Computed values

Calculations on PbSiC<sub>2</sub> in P3m1 (under biaxial strain of -1% in the (0001) plane) with DFT (PBE) yield a theoretical direct band gap of 0.536 eV.
With DFT (PBEsol), we obtain for YRbOTe in Pmm2 (under biaxial strain of -0.75% in the (001) plane) an energy relative to the unstrained structure of 0.638 meV atom⁻¹ and a mean biaxial stress (tension positive) of -0.390 GPa.